1. Sb2SSeTe (R3m, no. 160), 2D sheet, 2 monolayers: PBEsol+D3 (remark: doubtful) ionization potential 4.82 eV
2. BAlN2 (P3m1), (11-20) surface, 8.6 Å film: PBE+D3(BJ) electron affinity 2.43 eV